Calculations on MgZnPbSnS4 (P2/m) with HSE06 (remark: doubtful: it includes the strain energy of another functional's geometry) yield a ΔE_mix vs. P2/m Mg2PbSnS4 and P2/m Zn2PbSnS4 of 3.939 meV/atom.